DFT results

Task: estimate the r²SCAN+rVV10 result for initially clean Pt(111) after adsorption of 3.7 Br atoms per nm² (0.80 nm² supercell) (remark: r2SCAN+rVV10's magnetism here may be an artefact; this method missed its lab check on level shifts).
Answer: work function 5.06 eV and change in work function from the unmodified surface -0.73 eV

Task: estimate the optB88-vdW//rev-vdW-DF2 result for the reaction Mo((CH3)3CN)(N(CH3)2)* → Mo(N(CH3)2)* + (CH3)3CN* on Si-terminated Mo3Si(110) (remark: the same calculation in rev-vdW-DF2 missed its lab check; the barrier may be too low, as DFT didn't follow the whole path).
Answer: activation barrier from the adsorbed reactant 1.06 eV